Simulation summary

r²SCAN run on BaLaNd3Au4 (Pmmn) (remark: 4f levels left out) finished: computed energy band gap = 0.0 eV
r2SCAN+rVV10 run on Cs2LiY3Se6 (P321, no. 150) finished: average volume per atom = 31 A^3/atom
vdW-DF-cx run on LaTe3 (P21/m), (001) surface finished: specific surface energy = 0.3 J m-2
GGA-PBEsol run on Ti3BO (Pmn21) finished: G-modulus = 128 GPa, Young's modulus = 314 GPa
r2SCAN+rVV10 run on AlSi12C12NH (P-3m1) finished: E_exf per unit area = 20.5 meV Å⁻², single-layer E_vac − E_VBM (E_vac − E_F for a metal) = 2.45 eV, computed monolayer E_g,dir − E_g = 0.74 eV, computed ΔE_g (free-standing 1L − bulk) = 0.00 eV
r2SCANh run on Hf3Hg2N2 (R-3m) finished: computed energy band gap = 0.0 eV
r²SCAN run on Ta2O5 (C2/m), (11-2) surface finished: specific surface energy = 0.6 J m-2
r²SCAN run on Tm2Pt (Pnma, no. 62) finished: average volume per atom = 24 A^3/atom
r2SCAN+rVV10 run on K6MnSb5S12 (C2, no. 5) (remark: the magnetic order is undecided) finished: largest atom-resolved magnetic moment = 3.55 Bohr magnetons, μ_0M_s = 0.07 T, min(E_non-FM) − E_FM = 0.0 meV per magnetic atom
r²SCAN run on (010) Ba4CaYW4N12 surface (Cmmm, no. 65) finished: WF = 1.1 eV
HSE run on Ag2HgSnTe2S2 (C2, no. 5) finished: valence-band N_v*K* at the HSE06 level = 0.9, m_h* in the lightest direction (HSE06) = 0.32 mₑ, HSE06 hole effective mass along the heaviest direction = 0.95 mₑ, minimum same-k energy spacing between the topmost valence band and the next near the valence band maximum in HSE06 = 0.12 eV, assured HSE06 complexity factor for holes = 0.9, assured DOS mass m_d* for holes from HSE06 = 0.48 mₑ
r²SCAN run on Pt5SnSi (P4/mmm), (111) surface finished: WF = 5.0 eV